{"compound": "InNiF6 (indium nickel fluoride)", "space_group": "R-3, #148", "method": "DFT (r2SCAN)", "magnetization M [μ_B/atom]": 0.38}
{"compound": "Mn2B (manganese boride)", "space_group": "I4/mcm, #140", "system": "+1% biaxial strain parallel to (100)", "method": "DFT (r2SCAN)", "cell parameter along the c axis [angstrom]": 4.111, "mass density [g/cm^3]": 7.717, "mean nearest-neighbour distance [angstrom]": 2.116, "minimum distance from B to its nearest neighbors [angstrom]": 2.056, "d_max from B to its first coordination shell [angstrom]": 2.159, "perpendicular strain ε⊥ along the (100) normal [%]": -0.781, "experiment": "unstrained Mn2B (CuAl2 type, I4/mcm): a = 5.148, c = 4.208 Å (X-ray diffraction), density = 7.19 g/cm³ (X-ray density, X-ray diffraction)"}
{"compound": "ZnSe (zinc selenide)", "system": "+1% biaxial strain parallel to (110)", "method": "PET-MAD-S 1.6 (machine-learned potential)", "κl,avg (300 K) [W/mK]": 20.70, "isotropic average of the lattice thermal conductivity tensor at 300 K in the absence of isotopic disorder [W/mK]": 22.16, "experiment": "unstrained ZnSe (sphalerite, F-43m): thermal conductivity = 19 W/(m K)"}
{"compound": "AlB3N4", "space_group": "P-4m2, #115", "method": "hybrid DFT (HSE06)", "calculated Eg [eV]": 4.64}
{"compound": "Fr2RbH3 (francium rubidium hydride)", "space_group": "I4/mmm, #139", "system": "-3% biaxial strain parallel to (100)", "method": "DFT-PBEsol", "elastic strain energy [meV per atom]": 4.078, "average in-plane normal stress (+ tensile, − compressive) [GPa]": -0.762}
{"compound": "LaRu2In2B (lanthanum ruthenium indium boride)", "space_group": "P4/mmm, #123", "method": "PET-OMat-S (machine-learned potential)", "VRH shear modulus G [GPa]": 78.31, "Young's modulus (Voigt–Reuss–Hill average) [GPa]": 193.3, "single-crystal elastic constant C11 [GPa]": 267.2, "single-crystal elastic constant C12 [GPa]": 61.21, "single-crystal elastic constant C13 [GPa]": 62.49, "single-crystal elastic constant C33 [GPa]": 194.1}
{"compound": "Zr-Mo-Zn compound ZrMoZn4", "space_group": "F-43m, #216", "system": "+0.5% biaxial strain parallel to (111)", "method": "hybrid DFT (HSE06)", "calculated Eg [eV]": 0.00}
{"compound": "CdZn3TeSSe2", "space_group": "Amm2, #38", "method": "vdW-DF3-opt1", "mixing enthalpy with respect to Amm2 CdZn3S2Se2 and Amm2 CdZn3Te2Se2 [meV per atom]": 52.88}
{"compound": "CdMg2S2O", "space_group": "Cm, #8", "method": "DFT-PBEsol", "remark": "doubtful", "ε∞ (isotropic average)": 5.039, "zero-frequency electronic refractive index (directional average)": 2.245}
{"compound": "LiBaN (lithium barium nitride)", "space_group": "Pnma, #62", "method": "WC", "calculated Eg [eV]": 0.46}
{"compound": "Rb2YbCl4 (rubidium ytterbium chloride)", "space_group": "I4/mmm, #139", "method": "DFT (r2SCAN)", "mass density [g/cm^3]": 3.437, "mean nearest-neighbour distance [angstrom]": 2.837, "a [angstrom]": 5.329, "cell parameter along the c axis [angstrom]": 16.53, "mean bond length between the Rb site and its 9 nearest neighbours [angstrom]": 3.615}
{"compound": "Al5As3Bi2", "space_group": "R3m, #160", "method": "DFT (r2SCAN)", "wavenumber of the lowest-lying optical phonon at the Brillouin zone centre (negative if imaginary) [1/cm]": 31.50}
{"compound": "Ag3CuCl4 (silver copper chloride)", "space_group": "I-42m, #121", "system": "(100)-plane biaxial strain: +3.6%, cell clamped out of plane", "method": "GFN1-xTB (tight binding)", "remark": "without LO-TO splitting", "top zone-centre optical mode [1/cm]": 224}
{"compound": "hexagonal MnCoGe", "system": "-1.5% uniaxial strain parallel to [11-20]", "method": "DFT (r2SCAN)", "remark": "without LO-TO splitting", "top zone-centre optical mode [1/cm]": 299}
{"compound": "La6Sb3Se2S", "space_group": "C2/m, #12", "method": "DFT-PBEsol", "B0 [GPa]": 66}
{"compound": "BaZn2GaGe (barium zinc gallium germanide)", "space_group": "I-4m2, #119", "method": "PET-MAD-S 1.6 (machine-learned potential)", "B0 [GPa]": 53}